Calculated properties

freestanding (100)-oriented Hf0.5Zr0.5O2 thin film 3 cation layers thick, cut from the ferroelectric orthorhombic Pca2_1 phase, polar c axis, alternating Hf/Zr layers, bare surfaces named for the polarization before relaxation
functional: r2SCAN+rVV10
remark: not checked against measurements; the film left that phase as it relaxed, and what it became depends on the search
mean bond length of O bound to 2 cations (at the polarization's positive face): 2.01 Å
mean Bader charge of O bound to 2 cations (at the polarization's positive face): -1.27 e
mean bond length of O bound to 3 cations (at the polarization's positive face): 2.08 Å
mean Bader charge of O bound to 3 cations (at the polarization's positive face): -1.30 e
mean bond length of O bound to 4 cations (at the polarization's positive face): 2.24 Å
mean Bader charge of O bound to 4 cations (at the polarization's positive face): -1.34 e

freestanding (010)-oriented ZrO2 thin film 5 cation layers thick, cut from the ferroelectric orthorhombic Pca2_1 phase, polar axis ∥ c, adsorbate-free
functional: r2SCAN+rVV10
remark: not checked against measurements; it may have no barrier to the lower form; only metastable
mean bond length of O bound to 2 cations (at the face with the lower vacuum level): 2.04 Å
mean Bader charge of O bound to 2 cations (at the face with the lower vacuum level): -1.27 e
mean bond length of O bound to 3 cations (at the face with the lower vacuum level): 2.12 Å
mean Bader charge of O bound to 3 cations (at the face with the lower vacuum level): -1.34 e